| formula | space group | case | functional | result |
|---|---|---|---|---|
| beta-InSe | - | substitutional Pd on the In site | the study of a defect (r²SCAN+rVV10, against HSE06's band edges) | defect's formation energy in mid-gap, under the growth that favours it 2.16 eV |
| GaAlSbAs | R3m | interstitial Ni | the study of a defect (r²SCAN, against HSE06's band edges) | defect's formation energy in mid-gap, under the growth that favours it 1.44 eV; interstitial's formation energy in mid-gap, from its element 0.89 eV |
| Th2Se5 | Pbcn | Nb on Th's site | the study of a defect (r²SCAN, against HSE06's band edges) | defect's formation energy in mid-gap, under the growth that favours it 2.20 eV |
| La₂MgO₂Se₂ | P4̄m2, tetragonal | substitutional As on the Se site | the study of a defect (r²SCAN, against HSE06's band edges) | defect's formation energy in mid-gap, under the growth that favours it 0.87 eV |
| Bi2Ge2S5 | P-3m1 | S on Ge's site | the study of a defect (r²SCAN+rVV10, against HSE06's band edges) | defect's formation energy in mid-gap, under the growth that favours it 0.70 eV |
| Li2ZnCl4 | Fd-3m | interstitial H | the study of a defect (r²SCAN, against HSE06's band edges) | defect's formation energy in mid-gap, under the growth that favours it 1.80 eV |
| ordered In₀.₅Al₀.₅P | P4̄m2, tetragonal | Li at an interstitial site | the study of a defect (r²SCAN, against HSE06's band edges) | defect's formation energy in mid-gap, under the growth that favours it 0.44 eV; interstitial's formation energy in mid-gap, from its element -0.54 eV |
| Li2TaNbO6 | R3 | Li on Ta's site | the study of a defect (r²SCAN, against HSE06's band edges) | defect's formation energy in mid-gap, under the growth that favours it 2.91 eV |
| Ti₉SnO₂₀ | C2/m, monoclinic | substitutional Ru on the Ti site | the study of a defect (r²SCAN, against HSE06's band edges) | defect's formation energy in mid-gap, under the growth that favours it 0.25 eV |
| MgIn₂N₂ | R3̄m, rhombohedral | Li at an interstitial site | the study of a defect (r²SCAN, against HSE06's band edges) | defect's formation energy in mid-gap, under the growth that favours it 0.99 eV; interstitial's formation energy in mid-gap, from its element 0.06 eV |
| Pb₃TiO₅ | P2₁, monoclinic | substitutional Cr on the Ti site | the study of a defect (r²SCAN, against HSE06's band edges) | defect's formation energy in mid-gap, under the growth that favours it 0.17 eV |
| Sr₂Hf₃O₈ | C2/m, monoclinic | Na at an interstitial site | the study of a defect (r²SCAN, against HSE06's band edges, with one trapped carrier's self-interaction removed) | defect's formation energy in mid-gap, under the growth that favours it -0.79 eV; interstitial's formation energy in mid-gap, from its element -0.79 eV |
| CdIn₄Sb₄Se | R3m, rhombohedral | As at an interstitial site | the study of a defect (r²SCAN+rVV10, against HSE06's band edges) | defect's formation energy in mid-gap, under the growth that favours it 2.11 eV; interstitial's formation energy in mid-gap, from its element 1.79 eV |
| Cd₂SnSiP₄ | I4̄, tetragonal | substitutional B on the Sn site | the study of a defect (r²SCAN, against HSE06's band edges) | defect's formation energy in mid-gap, under the growth that favours it 1.65 eV; defect's formation energy in mid-gap on its cheapest site, under the growth that favours it 1.65 eV |
| BeZnSi₂As₄ | I4̄, tetragonal | substitutional C on the As site | the study of a defect (r²SCAN, against HSE06's band edges) | defect's formation energy in mid-gap, under the growth that favours it 1.55 eV; defect's formation energy in mid-gap on its cheapest site, under the growth that favours it 1.55 eV |
| triclinic WO₃ | - | S at an interstitial site | the study of a defect (r²SCAN, against HSE06's band edges) | defect's formation energy in mid-gap, under the growth that favours it -2.20 eV; interstitial's formation energy in mid-gap, from its element -2.20 eV |
| Sr₁₂Al₁₄O₃₃ | I4̄, tetragonal | substitutional Zn on the Al site | the study of a defect (r²SCAN, against HSE06's band edges, with one trapped carrier's self-interaction removed) | defect's formation energy in mid-gap, under the growth that favours it -0.48 eV |
| Ag3SbS4 | Pmn21 | interstitial Li | the study of a defect (r²SCAN, against HSE06's band edges) | defect's formation energy in mid-gap, under the growth that favours it 0.55 eV; interstitial's formation energy in mid-gap, from its element -1.83 eV |
| Ca₃Ti₂O₇ | Cmc2₁, orthorhombic | substitutional Co on the Ti site | the study of a defect (r²SCAN, against HSE06's band edges) | defect's formation energy in mid-gap, under the growth that favours it 0.27 eV |
| ordered Sr₀.₇₅Ca₀.₂₅O | Pm3̄m, cubic | N at an interstitial site | the study of a defect (r²SCAN, against HSE06's band edges) | defect's formation energy in mid-gap, under the growth that favours it 3.98 eV; interstitial's formation energy in mid-gap, from its element 2.95 eV |
| NaLi₂LaBi₂ | P3̄m1, trigonal | Zn at an interstitial site | the study of a defect (r²SCAN+rVV10, against HSE06's band edges) | defect's formation energy in mid-gap, under the growth that favours it 1.65 eV; interstitial's formation energy in mid-gap, from its element 1.59 eV |
| Mg₃BiSb | P3m1, trigonal | H at an interstitial site | the study of a defect (r²SCAN, against HSE06's band edges) | defect's formation energy in mid-gap, under the growth that favours it 1.72 eV |
| zincblende Ge₀.₅Si₀.₅ | - | substitutional Rh on the Ge site | the study of a defect (r²SCAN, against HSE06's band edges) | defect's formation energy in mid-gap, under the growth that favours it 2.00 eV |
| CdBe₄Te₅ | I4̄m2, tetragonal | substitutional Na on the Cd site | the study of a defect (r²SCAN+rVV10, against HSE06's band edges) | defect's formation energy in mid-gap, under the growth that favours it -0.06 eV; defect's formation energy in mid-gap on its cheapest site, under the growth that favours it -0.06 eV |